Computed values

Compound  Symmetry  Case  Functional  Volume change (at 15% tensile strain) [%]  Volume change (at 17.5% tensile strain) [%]  Volume change (at 18.1% tensile strain) [%]  Volume change (at 18.8% tensile strain) [%]  Volume change (at 19.4% tensile strain) [%]  Volume change (at 20% tensile strain) [%]
W  Im-3m  ordered alloy with In on 1 of 16 W sites, neutral W15In cell of symmetry Pm-3m, in tension along [100], other stresses relaxed  DFT-r2SCAN  4.2  4.5  4.5  4.5  4.5  4.3